DFT results

We ran r2SCAN+rVV10 on MnLa6Sb2 in #189 and found that its N(EF) including spin-orbit coupling is 0.62 per eV per atom.
We ran r2SCAN on Am2CoBaS5 in #140 and found that its N(EF) including spin-orbit coupling is 0.89 per eV per atom.